Computed values

compound & functional & remark & net magnetic moment μ [μB per atom] \\
\hline
cubic perovskite SrVO3 & DFT (PBEsol) & doubtful: the k-mesh, or the interpolation on it, may be too coarse & 0.05 \\